Simulation summary

formula; case; method; remark; shortest bond length between an N atom of the adsorbate and an Ge atom of the surface [Å]; largest change in Si-N bond length on adsorption [Å]; largest change in C-N bond length on adsorption [Å]; largest change in Si-C bond length on adsorption [Å]
SiMe3(NMe2) adsorbed on bare rutile GeO2(110); coverage 0.93 per nm², intact; r²SCAN+rVV10; at best metastable, as a reacted form is lower in r2SCAN+rVV10; 2.25; 0.146; 0.051; -0.018